HSE predicts that Ga on the As site complexed with Ga on the As site in zincblende AsGa (charge +1, spin 1/2, about Cs symmetry, nucleus: As with 4 Ga at 2.44 to 2.47 Å, 4.18 Å from the atom with the most spin, mean of 2 alike) (remark: the ground state is unsure) has a ⁷⁵As NQCC of 18.2 MHz, an asymmetry parameter of the electric-field-gradient (EFG) tensor of 0.16, a site spin magnetisation (Voronoi-cell integration) of 0.049 electrons, a s-orbital spin population in the atom's PAW sphere of 0.001 electrons, a p contribution to the site's PAW-sphere spin magnetisation of 0.027 electrons and a d-projected spin magnetization within the atom's PAW sphere of 0.001 electrons.